Computed values

Mg10NiRh7Bi2 (I4/mmm), dopants on nearby sites / r2SCAN / shortest distance between the two Ni atoms 2.925 Å
LaRhNiSnSb (P4/nmm) / r2SCAN / lattice constant a 4.429 Å / lattice constant c 10.53 Å / density 8.695 g/cm³ / mean distance to the nearest neighbour 2.708 Å / shortest distance between two atoms 2.483 Å
Ca2Ni12P7 (P-6), Te-on-P substitution (9-fold site), on 1 of 14 sublattice sites / PET-OMAD-S (machine-learned potential) / substitution energy 1.81 eV
HfSSe (C2/m), sheet, 1L / HISS / theoretical smallest direct gap 1.910 eV / hole mass (harmonic mean over directions) 0.216 m_e
PtNi6Ge (P-6m2) / PBEsol+DMFT / largest lasting moment of a d shell in the paramagnet 0.217 μB / largest instantaneous moment of a d shell 1.030 μB
ScNi2Al (Fm-3m), (110) surface, 6.3 Å film / r2SCAN+rVV10 / work function 4.15 eV
Sc5SiS4 (I4/m) / PBEsol / volume 17.6 Å³/atom
SrCa2Cu2 (Cc), neutral Ca monovacancy (3-fold site), 30-site supercell, all Δμ = 0 relative to the elemental phases / vdW-DF2 (remark: doubtful: it includes the strain energy of another functional's geometry) / defect formation energy 1.00 eV
Ti2IrRh5 (I4/mmm) / r2SCAN / volume 14.1 Å³/atom
Hf3TiP5 (Cm) / PBEsol / density of states within about 0.4 eV of the Fermi level 0.357 states/eV per atom / energy of mixing from Ti4P5 and Hf4P5 in the I4/m structure 17.66 meV/atom
Rh2Pd (P-3m1), Au-on-Pd substitution, on 1 of 9 sublattice sites / LDA / density of states within about 0.4 eV of the Fermi level 1.592 states/eV per atom
BaPdP (P213) / PBEsol / density of states within about 0.4 eV of the Fermi level 0.424 states/eV per atom
IrAl2 (P31m), Sn-on-Al substitution (13-fold site), on 1 of 36 sublattice sites / rev-vdW-DF2 / density of states within about 0.4 eV of the Fermi level 0.239 states/eV per atom
LaRhGa3 (I4mm) / HISS / density of states within about 0.2 eV of the Fermi level 0.464 states/eV per atom
PdNi6 (I4/mmm), Au-on-Pd substitution, on 1 of 5 sublattice sites / rMS-RPBEl (remark: doubtful: it includes the strain energy of another functional's geometry) / substitution energy 0.22 eV
ZrTi3Nb3 (P21/m) / r2SCAN / density of states within about 0.4 eV of the Fermi level 1.360 states/eV per atom
HfTaSnSe6 (P3m1), V substituting for Ta, 1 in 4 / LDA (remark: doubtful: it includes the strain energy of another functional's geometry) / substitution energy 0.09 eV
Pd4Ag5 (I4/mmm) / MACE-MPA-0 (machine-learned potential) / bulk modulus 112 GPa
Cd4Hg3S5Se2 (Cm), I-on-Se substitution (next to 3 Cd and 1 Hg), on 1 of 6 sublattice sites / r2SCAN / lattice constant a 7.367 Å / lattice constant b 4.252 Å / lattice constant c 24.43 Å / mean distance from the doped site to its 4 nearest neighbours 3.049 Å / change in volume per atom 2.167 %
In3GaSb4Se4Te8 (Pm) / rev-vdW-DF2 / energy of formation -0.22 eV/atom
KBr3 (potassium tribromide) (R-3m), Te-on-Br substitution (2-fold site), on 1 of 24 sublattice sites / MACE-MPA-0 (machine-learned potential) / substitution energy 0.75 eV
Ca2AgGaN (P21/m) / r2SCAN / volume 19.7 Å³/atom
La4Y4Sn3GeO2 (Amm2) / r2SCAN / energy of formation -1.59 eV/atom
Ir2Co (C2/m), (100) surface, 18.6 Å film / r2SCAN+rVV10 / work function 5.07 eV